Rh–CF$_3$C(O)CC(CF$_3$)O bond cleavage in Rh(CF$_3$C(O)CC(CF$_3$)O)(CO)$_2$*, yielding Rh(CO)$_2$* and CF$_3$C(O)CC(CF$_3$)O*, on Rh(211) by rev-vdW-DF2 (remark: the barrier may be too low, as DFT didn't follow the whole path) => d$_{TS}$(Rh-O), breaking bond 2.93 Å, magnitude of the imaginary vibrational wavenumber at the saddle point, slab kept rigid 46 1/cm, net adsorbate charge at the transition state from Bader analysis -1.23 e, ZPVE correction to the forward barrier height -0.05 eV